First-principles data

Crystal; Symmetry; Case; Method; Remark; Result
rhombohedral MgBaS2O8; R-3; under biaxial strain of +2.4% in the (10-10) plane; HSE12; -; theoretical minimum direct band gap 8.541 eV
cubic Lu4NO3; Pm-3m; -; SevenNet-0 (machine-learned potential); -; "polycrystalline shear modulus in the Voigt-Reuss-Hill approximation 73.28 GPa; VRH-averaged elastic modulus E 190.7 GPa; elastic constant C11 319.7 GPa; elastic constant C12 79.88 GPa; elastic constant C44 52.10 GPa; VRH Poisson's ratio 0.301"
SiGe3; R3m; +1.5% biaxial strain in the (0001) plane; GGA-PBEsol; without LO-TO splitting; highest optical phonon frequency at Γ 389 1/cm
RbAu2PS4; I222; on the lattice of RbAu2PSe4; r²SCAN; without LO-TO splitting; highest optical phonon frequency at Γ 493 1/cm